Calculations on weberite-type Na2ZnGaF7 with r2SCAN yield a net magnetic moment μ of 0.00 μB/atom.